First-principles data

1. bare molybdenum(110), Mo(CO)6 adsorbed on a full inhibitor layer of hexafluoroacetylacetone (enol) (bound by Hhfac → C5HO2F6* + ½ H2; 2.6 per nm²), 1.54 nm² supercell: r2SCAN+rVV10 minimum O(molecule)–F(inhibitor) distance 2.86 Å, z-position of the precursor Mo relative to the top heavy atom of the undisturbed layer 2.1 Å, total Bader charge of the adsorbed molecule 0.02 e